Computed values

Formula  Space group  Functional  Remark  Mean electron effective mass [m_e]
Sn9Si3O16  C222  DFT-PBEsol  doubtful  0.47